Calculated properties

Q: What does rev-vdW-DF2 give for SnPbCl4 (space group P2/m)?
A: The average nearest-neighbor distance at the 3-coordinate Cl site is 2.900 angstrom.

Q: What does PBE+D3(BJ) give for calcium cadmium chloride (CaCdCl4) (space group P2/m)?
A: The average nearest-neighbor distance at the 3-coordinate Cl site is 2.699 angstrom.